Simulation summary

Within LC-ωPBE-D3(BJ)/SMD//B3LYP-D4, the aqueous cleavage of the Zr-O bond of Zr(OSiH3)2(OH)-OSiH3 (a cluster model of a silicate of Zr) by F⁻ (3 further explicit waters, etchant at 1 mol/L, a path on which the metal first binds the new group) (remark: this method missed its lab check; the change with temperature is unreliable; the metal has fewer neighbors than in many solids, so may react far more easily than its film; the metal may hold too few waters; ωB97M-V's barriers on metals are below measured ones; forms with a further bridge, which can be much lower, were left out) is found to have a decadic logarithm of the Eyring–Polanyi rate per bond in s⁻¹ at 80 °C with etchant at 1 mol dm⁻³ of 5.1.